DFT results

- chromium titanium hafnium nitride CrTiHfN₃ in I4mm, tetragonal, +4.5% [110]/[001] shear strain: DFT (PBE) net magnetization 0.37 μ_B/atom
- sodium manganese dioxide in P2/c, monoclinic: PBE+U net magnetization 0.00 μ_B/atom
- B2 CoFe in Pm3̄m, cubic, -3% biaxial strain parallel to (001), zero out-of-plane strain: DFT (PBE) net magnetization 2.17 μ_B/atom; vs measured: unstrained CoFe (Pm-3m): saturation moment per atom = 2.4 μB (nearly complete atomic order)
- ScCrO3 in P4mm, at 3 GPa: WC net magnetization 0.59 μ_B/atom
- L12 FePd3 in Pm-3m, +0.8% biaxial strain in the (110) plane: r2SCAN meta-GGA net magnetization 1.10 μ_B/atom; vs measured: unstrained FePd3 (Cu3Au type, Pm-3m): saturation moment per atom = 1 μB (approximate value)
- CoNiAl2 in P4/mmm, -2.4% biaxial strain in the (110) plane: LAK net magnetization 0.31 μ_B/atom
- barium iron zirconium oxide BaFe₂ZrO₆ in P4/mmm, tetragonal: r2SCAN meta-GGA net magnetization 0.79 μ_B/atom
- cubic Mn₃Ga in Fm3̄m, cubic, -1% biaxial strain parallel to (001): DFT (PBE) (remark: not the ground state) net magnetization 0.97 μ_B/atom; vs measured: Mn3Ga (cubic D0_3, Fm-3m): saturation moment per atom = 0.133 μB (film, 300 K, on V-buffered MgO, possible atomic disorder)
- intermetallic Mn₇PtPd₆ in P4/mmm, tetragonal: DFT (PBEsol) net magnetization 2.19 μ_B/atom
- KCoGaF6 in Imma: PBE+U net magnetization 0.00 μ_B/atom
- K₂ReF₄Cl₂ in P4/mmm, tetragonal: r2SCAN meta-GGA net magnetization 0.40 μ_B/atom
- cubic perovskite rubidium manganese fluoride in Pm3̄m, cubic, +1% uniaxial deformation along [110]: DFT-LDA net magnetization 0.00 μ_B/atom